Calculated properties

According to DFT-HSE06, the (11-20) surface of SrAg2Te2 [P-3m1] (13.9 Å film) has a calculated smallest direct gap of 1.901 eV.

According to DFT-r2SCAN, MnCo<sub>4</sub>Ni<sub>8</sub>(100) [C2/m, no. 12] (7.8 Å thick) has a mean distance to the nearest neighbour of 2.399 Å, a distance between the film's outermost nuclei of 7.301 Å and a shortest distance between two atoms of 2.353 Å.

At the PET-OMAD-S (machine-learned potential) level, Sn<sub>4</sub>S<sub>5</sub> [I4/m, no. 87] shows an elastic constant C44 of 12.94 GPa, a Poisson's ratio (Hill average) of 0.325, a longitudinal speed of sound in a polycrystal of 4.008 km/s, a transverse speed of sound in a polycrystal of 2.039 km/s and an elastic Debye temperature of 237.0 K.

At the DFT-PBEsol level, CsNaHgF<sub>6</sub>(11-20) [P312, no. 149] (11.8 Å thick) shows a surface energy of 0.2 J/m2.

At the MACE-MPA-0 (machine-learned potential) level, a neutral vacant Mg site (VMg) in MgAu<sub>3</sub>Cu [C2/c, no. 15] (30-atom supercell, referenced to the pure elements) shows a formation energy of 1.8 eV.

At the r2SCAN+D3(BJ) level, Zr<sub>2</sub>TiN(10-10) [P6<sub>3</sub>/mmc, no. 194] (11.0 Å thick) shows a work function of 3.4 eV.

At the DFT-r2SCAN level, a Cd-for-Pd substitution (CdPd) in BaCa<sub>3</sub>Pd [Pm-3m, no. 221] (1 out of 8) shows a density of states within about 0.4 eV of the Fermi level of 0.875 states/eV per atom.

At the BEEF-vdW level, an Al-for-Sn substitution (AlSn) in ZnSnGe<sub>2</sub>O<sub>7</sub> [C2, no. 5] (1 out of 4) shows a net spin moment of the cell of 0.998 μB and a largest spin moment on one atom of 0.104 μB.